DFT results

Within r²SCAN+U+rVV10, AgCuF3 (P2_1/c) is found to have a total magnetic moment per atom of 0.00 Bohr magnetons per atom. Within r²SCAN+rVV10, the (111) BiO2 surface (C2/c) (remark: may be polar) is found to have a surface energy per unit area of 1.11 J m⁻². Pd7Se4 (P2_12_12) was studied in DFT (r2SCAN), where its density equals 9.12 g/cm3, its energy relative to competing phases equals -6 meV atom⁻¹, its cohesion energy equals 3.83 eV per atom and its N(EF) equals 0.44 per eV per atom. When it is measured, the density is 9.39 g/cm³ (annealed at 405 C). Ti3TaGa2N2 (P3m1) was studied in DFT (r2SCAN), where its calculated band-gap energy equals 0.00 eV. GeVO4 (I4_1md) was studied in DFT (HSE06), where its Eg (HSE06 starting point for G₀W₀) equals 2.85 eV. Within DFT (PBEsol), MnPd3Zn12 (P4/mmm) is found to have a total magnetic moment per atom of 0.16 Bohr magnetons per atom. TiCoRuAl (F-43m) was studied in DFT (r2SCAN), where its orientationally averaged coefficient of linear thermal expansion αL at 300 K from fully quasiharmonic r²SCAN calculations equals 7.1 ppm/K and its degree of cancellation of the positive thermal expansivity contribution by negative-γ phonon modes at T = 300 K (r2SCAN meta-GGA) equals 0.00 %. Within DFT (r2SCAN), the (01-12) MnAl5 surface (R-3c) is found to have a surface energy per unit area of 1.16 J m⁻².